compound  space group  theory  remark  formation energy [eV per atom]
orthorhombic cesium potassium manganese oxide (Cs2KMn2O4)  #63  PBE+U  -  -1.72
monoclinic scandium indium aluminum nitride (ScInAlN3)  #8  DFT-PBEsol  -  -1.06
orthorhombic potassium bismuth zirconium oxide (KBiZr2O6)  #38  DFT-PBEsol  doubtful: it includes the strain energy of another functional's geometry  -2.67
trigonal vanadium niobium nitride (V2NbN3)  #164  DFT-PBEsol  -  -1.17
trigonal SSe3Te2Zn6  #156  PW91  -  -0.62
trigonal MoS3TeZr  #156  PBE+D3(BJ)  -  -0.94
Ti3Ru5  Im-3m  SevenNet-l3i5 (machine-learned potential)  -  -0.48
Ge2Bi2SeTe4  Cm  MACE-MPA-0 (machine-learned potential)  -  -0.16
orthorhombic ordered Hf0.25Ti0.75Si2  #38  r2SCAN+rVV10  doubtful: it includes the strain energy of another functional's geometry  -0.57
trigonal SSeTe2W2  #156  r2SCAN+rVV10  -  -0.37
orthorhombic ordered Cd0.2Zn0.8O  #44  DFT-PBE  -  -1.48
cubic sodium lanthanum zirconium oxide (NaLaZr2O6)  #225  DFT (r2SCAN)  -  -3.39